Calculated properties

2×1-reconstructed clean Si(001), reaction GeH4(g) → GeH3* + H* (dissociative adsorption) at neighbouring atoms of two dimers in one row (bare Si and bare Si), surface supercell of 2.36 nm² | transition-state theory on rev-vdW-DF2//r2SCAN+rVV10 (remark: r2SCAN+rVV10 missed its lab check on barriers) | log10 of the rate of crossing the barrier in s⁻¹ (from the gas at 1 Torr, per free site, 400 °C): 3.6 | log10 of the rate of crossing the barrier in s⁻¹ (from the gas at 1 Torr, per free site, 600 °C): 3.5 | log10 of the rate of crossing the barrier in s⁻¹ (from the gas at 1 Torr, per free site, 800 °C): 3.5 | log10 of the rate of crossing the barrier in s⁻¹ (from the gas at 1 Torr, per free site, 1000 °C): 3.5 | log10 of the rate constant of crossing the barrier in s⁻¹ (from the adsorbed state, 400 °C): 10.5 | log10 of the rate constant of crossing the barrier in s⁻¹ (from the adsorbed state, 600 °C): 10.9
an O vacancy in amorphous In-Ga-Zn oxide (In:Ga:Zn = 1:4:1), mean over samples | DD-PBE0 + transition-state theory with r2SCAN prefactors (remark: a learned potential made the glass; not checked against measurements) | log10 of the defect's diffusivity in cm²/s (at 100 °C, Fermi level at the conduction band minimum, with trapping at charge 0): -37.5 | log10 of the defect's diffusivity in cm²/s (at 200 °C, Fermi level at the conduction band minimum, with trapping at charge 0): -29.8 | log10 of the defect's diffusivity in cm²/s (at 300 °C, Fermi level at the conduction band minimum, with trapping at charge 0): -24.7 | log10 of the defect's diffusivity in cm²/s (at 400 °C, Fermi level at the conduction band minimum, with trapping at charge 0): -21.2